Within PBE, PtCoCuAl [P4mm] (on the lattice of TiCoCuAl) is found to have a mean NN distance of 2.530 Å and an average distance from the Pt site to its 13 nearest neighbors of 2.755 Å.
A 2D sheet of HfSTe (-1% in-plane biaxial strain) was studied in PBE, where its mean NN distance equals 2.658 Å, its thickness between the outermost atoms equals 3.229 Å, its smallest first-neighbour distance of tellurium equals 2.898 Å and its longest center-to-vertex distance in the Te coordination polyhedron equals 2.898 Å.
Within PBEsol, Cd2As3I [C2/c] ((001) biaxial strain, ε∥ = +4.5%, ε⊥ = 0) is found to have a mean NN distance of 2.637 Å, a smallest first-neighbour distance of arsenic of 2.448 Å and a longest center-to-vertex distance in the As coordination polyhedron of 2.757 Å.
Within PBE, ordered AlP0.5As0.25Sb0.25 [P-42m] (uniaxial ε_[110] = -3.6%, ε⊥ = 0) is found to have a mean NN distance of 2.422 Å, a smallest first-neighbour distance of aluminum of 2.384 Å and a longest center-to-vertex distance in the Al coordination polyhedron of 2.587 Å.